DFT results

Task: estimate the r2SCAN result for NiTi10Sb5 (No. 97).
Answer: DOS at E_F 0.69 per eV per atom